{"formula": "amorphous In-Ga-Zn-O (In:Ga:Zn = 2:1:1)", "case": "Zn atom (bonded to 5 O; 2.85 Å from the defect) at interstitial H (charge -1; as H on metal; nearest metals In at 1.8 Å, In at 2.7 Å, Zn at 2.8 Å, Zn at 2.9 Å and Zn at 3.5 Å)", "xc": "HSE06 on r²SCAN geometries", "remark": "such values missed their lab check; a learned potential made the glass; usually not the lowest form at this charge", "⁶⁷Zn quadrupole coupling C_Q (eQV_zz/h) [MHz]": -24.1}
{"formula": "amorphous InGaZnO₄ (a-InGaZnO₄)", "case": "Zn atom (bonded to 4 O; to 3 O without the defect; 3.34 Å from the defect) at an O vacancy (charge +2; the missing O was bonded to 4 Zn; nearest metals Zn at 2.3 Å, Zn at 2.4 Å, Zn at 2.4 Å, Zn at 3.3 Å and Zn at 3.4 Å)", "xc": "r2SCAN", "remark": "such values missed their lab check; a learned potential made the glass", "⁶⁷Zn quadrupole coupling C_Q (eQV_zz/h) [MHz]": -32.5, "quadrupolar asymmetry parameter η_Q": 0.80}
{"formula": "a-Ga-Zn-O (cation ratio Ga:Zn = 1:5)", "case": "Zn atom (bonded to 4 O at 1.87 to 2.14 Å), pristine, quenched model 6", "xc": "LAK on r²SCAN geometries", "remark": "such values missed their lab check; a learned potential made the glass", "⁶⁷Zn quadrupole coupling C_Q (eQV_zz/h) [MHz]": 34.9}
{"formula": "a-In-Zn-O (cation ratio In:Zn = 1:5)", "case": "Zn atom (bonded to 4 O; 3.94 Å from the defect) at interstitial H (charge +1; as a hydroxyl; nearest metals In at 2.5 Å, Zn at 2.5 Å, Zn at 2.6 Å, Zn at 2.8 Å and Zn at 2.8 Å)", "xc": "HSE06 on r²SCAN geometries", "remark": "such values missed their lab check; a learned potential made the glass; includes a lasting rearrangement of the glass", "⁶⁷Zn quadrupole coupling C_Q (eQV_zz/h) [MHz]": 34.1}
{"formula": "amorphous In-Ga-Zn-O (In:Ga:Zn = 1:3:6)", "case": "Zn atom (bonded to 5 O at 1.95 to 2.36 Å), pristine, quenched model 5", "xc": "LAK on r²SCAN geometries", "remark": "such values missed their lab check; a learned potential made the glass", "⁶⁷Zn quadrupole coupling C_Q (eQV_zz/h) [MHz]": -31.1}
{"formula": "amorphous In-Ga-Zn-O (In:Ga:Zn = 1:1:4)", "case": "Zn atom (bonded to 4 O at 1.92 to 2.08 Å), pristine, quenched model 5", "xc": "r²SCAN with semicore states", "remark": "such values missed their lab check; a learned potential made the glass", "⁶⁷Zn quadrupole coupling C_Q (eQV_zz/h) [MHz]": 27.9}
{"formula": "amorphous In-Ga-Zn-O (In:Ga:Zn = 4:1:1)", "case": "Zn atom (bonded to 4 O at 1.91 to 2.06 Å), pristine, quenched model 6", "xc": "LAK on r²SCAN geometries", "remark": "such values missed their lab check; a learned potential made the glass", "⁶⁷Zn quadrupole coupling C_Q (eQV_zz/h) [MHz]": -19.0}
{"formula": "amorphous In-Ga-Zn-O (In:Ga:Zn = 2:1:2)", "case": "Zn atom (bonded to 3 O; to 4 O without the defect; 2.48 Å from the defect) at an O vacancy holding one H (charge +1; as H on metal; the missing O was bonded to 1 In and 3 Zn; nearest metals Zn at 1.9 Å, Zn at 2.3 Å, Zn at 2.5 Å, In at 2.8 Å and Zn at 3.8 Å)", "xc": "r2SCAN", "remark": "such values missed their lab check; a learned potential made the glass", "⁶⁷Zn quadrupole coupling C_Q (eQV_zz/h) [MHz]": 54.9, "quadrupolar asymmetry parameter η_Q": 0.20}
{"formula": "amorphous In-Ga-Zn-O (In:Ga:Zn = 1:4:1)", "case": "Zn atom (bonded to 4 O; 2.88 Å from the defect) at an O vacancy holding two H (charge 0; as two H on metals; the missing O was bonded to 3 Ga; nearest metals Ga at 2.1 Å, Ga at 2.3 Å, Ga at 2.9 Å, Zn at 3.0 Å and Ga at 3.2 Å)", "xc": "r2SCAN", "remark": "such values missed their lab check; a learned potential made the glass; includes a lasting rearrangement of the glass", "⁶⁷Zn quadrupole coupling C_Q (eQV_zz/h) [MHz]": 8.8, "quadrupolar asymmetry parameter η_Q": 0.36}
{"formula": "a-Ga-Zn-O (cation ratio Ga:Zn = 2:1)", "case": "Zn atom (bonded to 4 O; 3.85 Å from the defect) at an O vacancy (charge 0; the missing O was bonded to 3 Ga; nearest metals Ga at 1.4 Å, Ga at 1.5 Å, Ga at 2.8 Å, Ga at 3.4 Å and Ga at 3.6 Å)", "xc": "HSE06 on r²SCAN geometries", "remark": "such values missed their lab check; a learned potential made the glass; includes a lasting rearrangement of the glass", "⁶⁷Zn quadrupole coupling C_Q (eQV_zz/h) [MHz]": 13.4}
{"formula": "a-In-Zn-O (cation ratio In:Zn = 1:1)", "case": "Zn atom (bonded to 4 O; 3.79 Å from the defect) at interstitial H (charge +1; as a hydroxyl; nearest metals In at 2.4 Å, Zn at 2.4 Å, In at 2.7 Å, Zn at 2.7 Å and In at 2.7 Å)", "xc": "HSE06 on r²SCAN geometries", "remark": "such values missed their lab check; a learned potential made the glass", "⁶⁷Zn quadrupole coupling C_Q (eQV_zz/h) [MHz]": 23.8}
{"formula": "amorphous In-Ga-Zn-O (In:Ga:Zn = 1:1:2)", "case": "Zn atom (bonded to 4 O; 3.86 Å from the defect) at interstitial H (charge -1; as H on metal; nearest metals Ga at 1.7 Å, Zn at 2.2 Å, In at 2.2 Å, Zn at 2.8 Å and In at 3.1 Å)", "xc": "LAK on r²SCAN geometries", "remark": "such values missed their lab check; a learned potential made the glass; usually not the lowest form at this charge", "⁶⁷Zn quadrupole coupling C_Q (eQV_zz/h) [MHz]": 26.4}
{"formula": "amorphous In-Ga-Zn-O (In:Ga:Zn = 2:1:3)", "case": "Zn atom (bonded to 4 O; 3.69 Å from the defect) at interstitial H (charge -1; as H on metal; nearest metals In at 1.9 Å, In at 2.5 Å, In at 2.5 Å, Zn at 2.5 Å and Ga at 2.7 Å)", "xc": "r2SCAN", "remark": "such values missed their lab check; a learned potential made the glass; usually not the lowest form at this charge; the sign means little, as η is near 1", "⁶⁷Zn quadrupole coupling C_Q (eQV_zz/h) [MHz]": -22.2, "quadrupolar asymmetry parameter η_Q": 0.92}
{"formula": "a-Ga-Zn-O (cation ratio Ga:Zn = 1:1)", "case": "Zn atom (with a share of the trapped electrons; neighbours O at 1.93, 2.01 and 2.05 Å; nearest metal Ga at 2.50 Å; 2.74 Å from the defect) at interstitial H (charge -1; as a hydroxyl; nearest metals Zn at 2.4 Å, Zn at 2.4 Å, Zn at 2.6 Å, Zn at 2.7 Å and Zn at 3.2 Å)", "xc": "r2SCAN", "remark": "such values missed their lab check; a learned potential made the glass; metals trap two of the electrons; includes a lasting rearrangement of the glass", "⁶⁷Zn quadrupole coupling C_Q (eQV_zz/h) [MHz]": 16.5, "quadrupolar asymmetry parameter η_Q": 0.64}
{"formula": "a-In-Zn-O (cation ratio In:Zn = 2:1)", "case": "Zn atom (neighbours O at 1.89, 1.96 and 1.97 Å; H at 1.73 Å; nearest metal In at 2.98 Å; 1.73 Å from the defect) at interstitial H (charge -1; as H on metal; nearest metals Zn at 1.7 Å, In at 2.1 Å, In at 2.2 Å, In at 3.0 Å and In at 3.0 Å)", "xc": "LAK on r²SCAN geometries", "remark": "such values missed their lab check; a learned potential made the glass; usually not the lowest form at this charge", "⁶⁷Zn quadrupole coupling C_Q (eQV_zz/h) [MHz]": 20.8, "quadrupolar asymmetry parameter η_Q": 0.48}
{"formula": "amorphous In-Ga-Zn-O (In:Ga:Zn = 1:3:2)", "case": "Zn atom (bonded to 5 O; 3.74 Å from the defect) at an O vacancy (charge 0; the missing O was bonded to 2 Ga and 2 Zn; nearest metals Zn at 1.5 Å, Ga at 1.5 Å, Zn at 2.3 Å, Ga at 2.3 Å and Ga at 3.5 Å)", "xc": "HSE06 on r²SCAN geometries", "remark": "such values missed their lab check; a learned potential made the glass", "⁶⁷Zn quadrupole coupling C_Q (eQV_zz/h) [MHz]": 7.1}
{"formula": "a-In-Zn-O (cation ratio In:Zn = 1:3)", "case": "Zn atom (bonded to 4 O; 2.58 Å from the defect) at interstitial H (charge +1; as a hydroxyl; nearest metals Zn at 2.4 Å, Zn at 2.4 Å, Zn at 2.6 Å, Zn at 2.6 Å and In at 2.6 Å)", "xc": "HSE06 on r²SCAN geometries", "remark": "such values missed their lab check; a learned potential made the glass", "⁶⁷Zn quadrupole coupling C_Q (eQV_zz/h) [MHz]": 23.9}
{"formula": "amorphous In-Ga-Zn-O (In:Ga:Zn = 1:2:1)", "case": "Zn atom (bonded to 4 O; 3.46 Å from the defect) at an O vacancy holding one H (charge +1; as H on metal; the missing O was bonded to 1 In, 1 Ga and 1 Zn; nearest metals Ga at 1.8 Å, Zn at 2.3 Å, In at 2.6 Å, Ga at 3.2 Å and Zn at 3.3 Å)", "xc": "LAK on r²SCAN geometries", "remark": "such values missed their lab check; a learned potential made the glass; the sign means little, as η is near 1", "⁶⁷Zn quadrupole coupling C_Q (eQV_zz/h) [MHz]": -19.7}
{"formula": "amorphous Ga-Zn oxide (Ga:Zn = 1:2)", "case": "Zn atom (bonded to 4 O; 3.00 Å from the defect) at interstitial H (charge +1; as a hydroxyl; nearest metals Ga at 2.5 Å, Zn at 2.6 Å, Zn at 2.7 Å, Ga at 2.8 Å and Zn at 3.0 Å)", "xc": "r2SCAN", "remark": "such values missed their lab check; a learned potential made the glass; includes a lasting rearrangement of the glass", "⁶⁷Zn quadrupole coupling C_Q (eQV_zz/h) [MHz]": 21.6, "quadrupolar asymmetry parameter η_Q": 0.44}
{"formula": "a-In-Zn-O (cation ratio In:Zn = 1:2)", "case": "Zn atom (bonded to 4 O; 3.04 Å from the defect) at an O vacancy holding two H (charge 0; as two H on metals; the missing O was bonded to 2 In and 2 Zn; nearest metals In at 2.1 Å, Zn at 2.2 Å, Zn at 2.4 Å, In at 2.8 Å and Zn at 3.0 Å)", "xc": "LAK on r²SCAN geometries", "remark": "such values missed their lab check; a learned potential made the glass; includes a lasting rearrangement of the glass; the sign means little, as η is near 1", "⁶⁷Zn quadrupole coupling C_Q (eQV_zz/h) [MHz]": -16.5}
{"formula": "amorphous In-Ga-Zn-O (In:Ga:Zn = 2:3:1)", "case": "Zn atom (bonded to 4 O at 1.85 to 2.02 Å), pristine, quenched model 7", "xc": "r²SCAN with semicore states", "remark": "such values missed their lab check; a learned potential made the glass", "⁶⁷Zn quadrupole coupling C_Q (eQV_zz/h) [MHz]": -18.9}
{"formula": "amorphous In-Ga-Zn-O (In:Ga:Zn = 3:1:1)", "case": "Zn atom (bonded to 4 O; 2.93 Å from the defect) at an O vacancy (charge +2; the missing O was bonded to 2 In and 2 Zn; nearest metals In at 2.0 Å, In at 2.2 Å, Zn at 2.6 Å, Zn at 2.9 Å and Zn at 3.1 Å)", "xc": "r2SCAN", "remark": "such values missed their lab check; a learned potential made the glass; includes a lasting rearrangement of the glass", "⁶⁷Zn quadrupole coupling C_Q (eQV_zz/h) [MHz]": -29.4, "quadrupolar asymmetry parameter η_Q": 0.48}
{"formula": "amorphous In-Ga-Zn-O (In:Ga:Zn = 5:1:3)", "case": "Zn atom (bonded to 4 O at 1.94 to 2.21 Å), pristine, quenched model 6", "xc": "LAK on r²SCAN geometries", "remark": "such values missed their lab check; a learned potential made the glass; the sign means little, as η is near 1", "⁶⁷Zn quadrupole coupling C_Q (eQV_zz/h) [MHz]": 26.9}
{"formula": "amorphous In-Ga-Zn oxide (In:Ga:Zn = 5:1:6)", "case": "Zn atom (bonded to 5 O; 3.85 Å from the defect) at interstitial H (charge -1; as a hydroxyl; nearest metals Zn at 2.6 Å, In at 2.7 Å, Ga at 2.8 Å, In at 2.9 Å and In at 2.9 Å)", "xc": "HSE06 on r²SCAN geometries", "remark": "such values missed their lab check; a learned potential made the glass; it may ionize in a larger cell; metals trap two of the electrons, and in HSE06 such forms are almost never as stable as charge +1", "⁶⁷Zn quadrupole coupling C_Q (eQV_zz/h) [MHz]": 22.2}